DFT results

InGaZnO₄ (amorphous, low density, 5.24 g/cm³), O atom (bonded to 2 In, 1 Ga and 1 Zn at 1.87 to 2.43 Å), defect-free, quenched sample 4; LAK on r²SCAN geometries (remark: such values missed their lab check; a learned potential made the glass); quadrupole coupling C_Q of ¹⁷O -2.30 MHz